DFT results

[DFT-PBEsol] Y3MoO6 in R-3, rhombohedral: elastic constant C13 = 136.0 GPa, elastic constant C33 = 176.4 GPa, elastic constant C44 = 53.69 GPa, maximum local spin moment = 1.861 μB, ν_VRH = 0.353
[DFT-PBEsol] Mn3Co7 in P4/mmm, tetragonal (remark: not the ground state; doubtful): elastic constant C13 = 203.5 GPa, elastic constant C33 = 394.8 GPa, elastic constant C44 = 207.3 GPa, maximum local spin moment = 1.638 μB, ν_VRH = 0.261, longitudinal sound speed in the polycrystalline material = 6.986 km s⁻¹